Formula; Symmetry; System; Functional; Calculated energy band gap [eV]
ordered Hf0.5Ti0.5N; Pmmn; -; LDA (VWN); 0.00
ScAl3Ga2N6; P3m1; -; DFT-HSE06; 4.05
Ag3PdCu2Sn2; Amm2; -; DFT-PBEsol; 0.00
ZrTi2Ag; P4/mmm; -; DFT-HSE06; 0.00
BiSbGeO5; Cm; -; DFT-PBEsol; 2.25
AlB4N5; Imm2; (001) in-plane biaxial strain of +2%, no out-of-plane cell relaxation; HSEsol; 4.46
dolomite-type SrMgC2O6; -; (0001) biaxial strain, ε = +2%; DFT-HSE06; 7.04
Zn5SSe3Te; Imm2; -; MN15; 3.28